Q: What does HSE06 ΔSCF on r²SCAN geometries give for an In atom (with a share of the trapped electrons; neighbours O at 2.11, 2.11 and 2.17 Å; nearest metal Ga at 2.68 Å; 1.59 Å from the defect) at an O vacancy (charge 0; the missing O was bonded to 1 In and 2 Ga; nearest metals In at 1.6 Å, Ga at 1.6 Å, Ga at 2.5 Å, Ga at 3.3 Å and Ga at 3.6 Å) in a-InGaZnO4 at a low density of 4.75 g/cm³ (remark: not checked against measurements; a learned potential made the glass; includes a lasting rearrangement of the glass)?
A: The In 3d core-level binding energy shift relative to the In average in the defect-free film is -0.53 eV.